{"formula": "W(110) with 1/4 ML of substitutional Ni in the topmost layer", "xc": "r2SCAN+rVV10", "remark": "the added element's arrangement is assumed", "workfunction [eV]": 4.77}